{"formula": "tetragonal AlAgGeSe4", "sg": "I-4, no. 82", "case": "bromine atom occupying a selenium lattice site, 1 out of 20", "xc": "r2SCAN meta-GGA", "substitution energy E_sub [eV]": 0.37}
{"formula": "triclinic In7As2Sb5", "sg": "P1, no. 1", "case": "cadmium atom occupying an indium lattice site (site 1 of 7), 1 out of 14", "xc": "r²SCAN+rVV10", "remark": "doubtful: it includes the strain energy of another functional's geometry", "substitution energy E_sub [eV]": 0.67}
{"formula": "AgZn2GaSe4", "sg": "I-42m", "case": "P substituting for Se, 1 in 16", "xc": "r²SCAN+D4", "remark": "doubtful: it includes the strain energy of another functional's geometry", "substitution energy E_sub [eV]": 1.70}
{"formula": "monoclinic SnPb4Se2Te3", "sg": "C2/m, no. 12", "case": "arsenic atom occupying a tellurium lattice site (site 2 of 2), 1 out of 9", "xc": "r2SCAN meta-GGA", "remark": "doubtful: the cells may differ in a second way, such as a distortion that only some of them made, so their differences needn't come from the stated change", "substitution energy E_sub [eV]": 1.20}
{"formula": "rhombohedral lanthanum zirconium nitride (LaZrN2)", "sg": "R-3m, no. 166", "case": "lead atom occupying a zirconium lattice site, 1 out of 7", "xc": "BEEF-vdW", "substitution energy E_sub [eV]": 5.55}
{"formula": "CoNiCuAl", "sg": "F-43m", "case": "Ga substituting for Al, 1 in 8", "xc": "DFT (PBEsol)", "substitution energy E_sub [eV]": 0.37}
{"formula": "monoclinic SnZnCu2Se3Te", "sg": "Cm, no. 8", "case": "gold atom occupying a zinc lattice site, 1 out of 4", "xc": "HSE06 hybrid DFT", "remark": "doubtful: it includes the strain energy of another functional's geometry", "substitution energy E_sub [eV]": 1.93}
{"formula": "MgCo2P2", "sg": "I4/mmm", "case": "Pd substituting for Co, 1 in 10", "xc": "DFT-LDA", "remark": "doubtful: it includes the strain energy of another functional's geometry", "substitution energy E_sub [eV]": 0.99}